1. Pb4Sn3S4Se3 in Cm, No. 8, As-for-Se substitution (AsSe) (site 1 of 3), 1/9 substitution: hybrid DFT (HSE06) (remark: doubtful: it includes the strain energy of another functional's geometry) ΔE_sub 1.1 eV
2. Ti5Al2C2N in R-3m, No. 166, Hf-for-Ti substitution (HfTi) (next to 3 C), 1/20 substitution: hybrid DFT (HSE06) ΔE_sub 0.5 eV
3. 1T-NbS2 in P-3m1, V substituting for Nb, 1 in 9: r2SCAN+D3(BJ) ΔE_sub 0.2 eV
4. Ta7VC8 in P-1, No. 2, Si-for-C substitution (Si_C) (site 4 of 4), 1/16 substitution: DFT (r2SCAN) ΔE_sub 2.9 eV
5. CsHSe in R3m, No. 160, Te-for-Se substitution (TeSe), 1/16 substitution: DFT-PBEsol ΔE_sub 0.6 eV
6. Nb3Au2 in I4/mmm, No. 139, Mn-for-Au substitution (MnAu), 1/10 substitution: hybrid DFT (HSE06) (remark: doubtful: it includes the strain energy of another functional's geometry) ΔE_sub 0.8 eV
7. YB4 in P4/mbm, N substituting for B (site 1 of 3), 1 in 32: DFT (LDA) (remark: doubtful: it includes the strain energy of another functional's geometry) ΔE_sub 1.7 eV
8. Bi2STeCl2 in P3m1, No. 156, I-for-Cl substitution (ICl) (site 1 of 2), 1/8 substitution: mBEEF (remark: doubtful: it includes the strain energy of another functional's geometry) ΔE_sub 0.8 eV